Simulation summary

Crystal, Space group, Case, Method, Remark, Result
In2AlP3(110), Cmc21, t_film = 11.9 Å, HSE06, -, surface energy 0.66 J/m²
Hf2Se3, P21/m, "(110) surface, 12.7 Å film", r2SCAN, -, density of states within about 0.2 eV of the Fermi level 0.356 states/eV per atom
Mg2MnO3, Immm, "Au substituting for Mn, 1 in 6", optPBE-vdW, doubtful: it includes the strain energy of another functional's geometry, substitution energy 3.59 eV
alpha-titanium aluminum carbide 312, -, "Pt at the Al position, 1 in every 8 substituted", PBEsol, -, density of states within about 0.4 eV of the Fermi level 0.380 states/eV per atom
BaCu2S2, Pnma, "(001) surface, 5.1 Å film", LDA, doubtful: it includes the strain energy of another functional's geometry, surface energy 0.88 J/m²
CaZn2TeO6, R3, "S substituting for O (site 1 of 2), 1 in 24", LDA, -, theoretical widest gap near the Fermi level 1.693 eV; theoretical gap between filled and empty levels 1.693 eV
Rb2OsF6, Fm-3m, "(111) surface, 14.9 Å film", HSE12, -, largest spin moment on one atom 1.708 μB
Cu2ZnSiTe4, P1, -, HSE06, -, energy of formation -0.31 eV per atom